{"formula": "Mg2Ge0.486Si0.514", "sg": "Fm-3m", "case": "random alloy", "xc": "r2SCAN", "E_form [eV atom⁻¹]": -0.28}
{"formula": "Cu3AsS2Se2", "sg": "I-42m, no. 121", "case": "random solid solution", "xc": "r2SCAN", "E_form [eV atom⁻¹]": -0.23}
{"formula": "Cr0.75Bi1.25Te3", "sg": "R-3m, no. 166", "case": "random solid solution", "xc": "r2SCAN+rVV10", "E_form [eV atom⁻¹]": -0.29}
{"formula": "CoB2O4", "sg": "C2/c", "xc": "r2SCAN+U", "E_form [eV atom⁻¹]": -2.27}
{"formula": "Zn0.743Hg0.257Se", "sg": "F-43m, no. 216", "case": "random solid solution", "xc": "r2SCAN+rVV10", "E_form [eV atom⁻¹]": -0.66}
{"formula": "Cu2HgSiSe3S", "sg": "Pmn21, no. 31", "case": "random solid solution", "xc": "r2SCAN", "E_form [eV atom⁻¹]": -0.38}
{"formula": "Pt0.733Ag0.267S", "sg": "P42/mmc", "case": "random alloy", "xc": "r2SCAN", "E_form [eV atom⁻¹]": -0.39}
{"formula": "Ba2V0.5Fe0.5O4", "sg": "P21/c", "case": "random alloy", "xc": "r2SCAN+U", "E_form [eV atom⁻¹]": -2.81}
{"formula": "Si (silicon)", "xc": "r2SCAN", "E_form [eV atom⁻¹]": 0.00}
{"formula": "CaCu3Mn3TiO12", "sg": "Im-3, no. 204", "case": "random solid solution", "xc": "r2SCAN+U", "E_form [eV atom⁻¹]": -1.95}
{"formula": "LaGdO3", "sg": "P-3m1, no. 164", "case": "random solid solution", "xc": "r2SCAN", "E_form [eV atom⁻¹]": -3.67}
{"formula": "Zr0.633Ti0.367S3", "sg": "P21/m, no. 11", "case": "random solid solution", "xc": "r2SCAN+rVV10", "E_form [eV atom⁻¹]": -1.33}
{"formula": "MgAl0.5V1.5O4", "sg": "I41/a, no. 88", "case": "random solid solution", "xc": "r2SCAN+U", "E_form [eV atom⁻¹]": -2.85}
{"formula": "SrHf0.5Zr0.5O3", "sg": "I4/mcm", "case": "random alloy", "xc": "r2SCAN", "remark": "The cell didn't keep the structure that is given, since the atoms of one kind of site moved 0.35 Å together, so its values are those of a distorted form", "E_form [eV atom⁻¹]": -3.62}
{"formula": "Y4ZrN5", "sg": "I4/m, no. 87", "xc": "r2SCAN", "E_form [eV atom⁻¹]": -1.97}
{"formula": "V0.35Ti0.65O2", "sg": "Pnma", "case": "random alloy", "xc": "r2SCAN+U", "E_form [eV atom⁻¹]": -2.94}